Calculated properties

[PBE+D3(BJ)] ordered Ge1.5Si1.5N4 (R3, No. 146): calculated minimum direct energy gap = 3.194 eV
[RPBE] InAlGa2N3P (Pm, No. 6), (001) in-plane biaxial strain of -1% (remark: doubtful: the gap is so narrow that the bands may be crossed or inverted): calculated minimum direct energy gap = 0.359 eV
[DFT (PBE)] ordered In0.25Sc0.75N (Pmm2, No. 25), (001) in-plane biaxial strain of +1%: calculated minimum direct energy gap = 1.381 eV
[DFT (PBEsol)] MgSiO3 (Cm, No. 8), under an applied pressure of 2.5 GPa: calculated minimum direct energy gap = 1.756 eV [measured: MgSiO3 (enstatite, Pbca) at ambient pressure: band gap = 8.8 eV (300 K, normal-incidence specular reflectance)]